First-principles data

| Compound | Space group | System | Method | Remark | Result |
|---|---|---|---|---|---|
| Ca2O2BrCl | C2/m | - | r2SCAN+D3(BJ) | - | atomic volume 20 Å³/atom |
| ScAl5N6 | P3m1 | - | DFT-r2SCAN | - | lowest optical phonon frequency at Γ (imaginary shown as negative) 87.76 1/cm; κl,avg (300 K) 107.0 W/mK; in-plane (⊥ c) lattice thermal conductivity at 300 K 141.3 W/mK; average lattice thermal conductivity of the isotopically pure crystal at 300 K 107.1 W/mK |
| In2AlGaAs2Sb2 | Pm | lattice fixed to that of In2AlGaP2Sb2 | DFT-r2SCAN | - | lowest optical phonon frequency at Γ (imaginary shown as negative) 40.04 1/cm |
| Cs2LaBiS4 | P2/m | - | r2SCAN+D4 | without LO-TO splitting | highest-frequency Γ mode without LO–TO splitting 258 1/cm |